PBEsol on HSE06 geometries predicts that the Ti_Al-C_N associate in AlN (charge +1, spin 1/2, about C3v symmetry, nucleus: Al with 3 N at 1.87 to 1.89 Å and 1 C at 1.98 Å, 1.98 Å from the atom with the most spin, mean of 3 alike) (remark: the isotropic part lacks core polarization) has a ²⁷Al isotropic hyperfine coupling constant of -16.1 MHz and a b(²⁷Al) = (A∥ − A_iso)/2 of 1.77 MHz. DD-PBE0 on HSE06 geometries gives a W_i center in alpha-Al2O3 (space group R-3c, #167) (charge +2, spin 1, about S6 symmetry, nucleus: Al with 6 O at 1.78 to 2.18 Å, 2.31 Å from the atom with the most spin, mean of 2 alike) (remark: the isotropic part lacks core polarization) a ²⁷Al isotropic hyperfine coupling constant of -21.8 MHz and a b(²⁷Al) = (A∥ − A_iso)/2 of 0.43 MHz.